Simulation summary

formula	space group	method	remark	formation enthalpy [eV atom⁻¹]
Cs2RbTlF4	P2/m, monoclinic	SCAN	doubtful: it includes the strain energy of another functional's geometry	-2.60
calcium orthogermanate (Ca2GeO4)	Fddd, orthorhombic	WC	doubtful: it includes the strain energy of another functional's geometry	-2.63
V3TaRu2	P4/mmm, tetragonal	r2SCAN+SOC	-	-0.26
VGeO4	I-4, tetragonal	MS-PBEl	doubtful: it includes the strain energy of another functional's geometry	-1.92
W3Ta	Ama2, orthorhombic	TPSS	doubtful: it includes the strain energy of another functional's geometry	0.06
Hf6NiGa2	P-62m, hexagonal	WC	doubtful: it includes the strain energy of another functional's geometry	-0.40
TaAuAg	P4/nmm, tetragonal	HSE	doubtful: it includes the strain energy of another functional's geometry	-0.08
CoNi3Si8	Cmmm, orthorhombic	GGA-PBEsol	-	-0.51